DFT results

Crystal & Space group & Case & Functional & Remark & Isotropic hyperfine coupling constant a$_{iso}$ for ¹¹⁵In [MHz] & ¹¹⁵In dipolar hyperfine coupling T (A∥ = A$_{iso}$ + 2T) [MHz] \\
\hline
bixbyite In2O3 & Ia-3 & Hf on In's site next to a vacancy of In, charge -1, spin 1/2, on the In site with 6 O at a mean 2.18 Å and the In site with 6 O at a mean 2.19 Å, about C1 symmetry, nucleus: In with 6 O at 2.10 to 2.27 Å, 2.22 Å from the atom with the most spin & hybrid DFT (HSE06) & this charge is never the stable one; the isotropic part lacks core polarization & -72.4 & -2.58 \\